Calculated properties

With HSE06 + one-dimensional multiphonon theory, we obtain for the Co-Zn pair (Co_i–Zn_Si) in c-silicon (μ_tot(q = 0) = 1 μB, μ_tot(q = -1) = 2 μB) (remark: the spin is unsure; the carrier changes its orbital on the way; from an extrapolated curve; other routes probably dominate; such values missed their lab check badly, and real capture can be far faster) a direct multiphonon electron capture cross-section at 300 K, charge state 0 of 1.6e-24 cm², a direct multiphonon electron capture cross-section at 450 K, charge state 0 of 1.9e-22 cm² and a direct multiphonon electron capture coefficient at 300 K for the defect in charge state 0 of 3.3e-17 cm³/s.
Calculations on a surface O atom (bonded to H and Si, and to Ga of the adsorbate; donating an H bond to O; level with the adsorbate-free surface's top heavy atom) beside intact adsorbed GaMe3 on α-quartz SiO2(10-10) with 7.6 vicinal OH/nm² (θ = 0.76 nm⁻²) with r²SCAN+rVV10 yield an internuclear distance of the oxygen-hydrogen bond of 1.00 Å, an internuclear distance of the oxygen-silicon bond of 1.63 Å, a substrate–adsorbate bond distance d(O–Ga) of 2.18 Å and a r(H···O) as hydrogen-bond donor of 1.61 Å.